- Zn2SnSe3S [Cm]: PET-MAD-S 1.6 (machine-learned potential) compression modulus 44 GPa